Simulation summary

4H-silicon carbide, Na at the C position, 4H polytype, hexagonal (h) C site, charge +3, Na relaxed off the site, like an interstitial beside a vacancy | PBEsol (partly with r2SCAN force constants) + T-matrix (remark: not checked against measurements; the defect's scattering is probably a little low; a weak resonance can come from the cell's size; from a small supercell, whose images affect the defect strongly; rough, as a distortion around the defect is nearly unstable) | resonant phonon-scattering frequency 2.9 THz